DFT results

ZnCdSiO4 (#26)
functional: DFT-PBEsol
hole mass (harmonic mean over directions): 1.330 m_e

PbF2 (Fm-3m), started as Aea2
functional: DFT-PBEsol
remark: doubtful
static dielectric constant: 25.3
experiment: static permittivity 29 (fluorite, single crystal, 298 K)

Si2CGe (Pmm2)
functional: r²SCAN+rVV10
volume: 15.4 Å³/atom

Zr3Si5C8 (#156), uniaxial ε_[0001] = +2%, ε⊥ = 0
functional: DFT-PBE
remark: doubtful
mean electronic relative permittivity: 13.38
long-wavelength refractive index (mean over directions): 3.658